DFT results

r2SCAN+rVV10 run on an SnS-type monolayer of SiTe, uniform polarization reversal at fixed lattice, at the transition state (remark: not checked against measurements) finished: minimum bond length d(Si–Te) for Si in 5-fold coordination = 2.61 angstrom, max. Si-Te distance (Si CN = 5) = 3.17 angstrom